DFT results

[r2SCAN] orthorhombic Al4Pd4La3 (space group Immm): width of hyperbolic range = 0.00 eV, mean interband ε2 from 800 to 2500 nm = 36
[r2SCAN] tetragonal CuAu2Ge (space group P4/mmm): width of hyperbolic range = 0.00 eV, mean interband ε2 from 800 to 2500 nm = 42
[r2SCAN] orthorhombic Zn5Pd6Si (space group Immm): width of hyperbolic range = 0.00 eV, mean interband ε2 from 800 to 2500 nm = 29
[r2SCAN+rVV10] Sr2CaPt (space group Cmcm): width of hyperbolic range = 0.00 eV, mean interband ε2 from 800 to 2500 nm = 32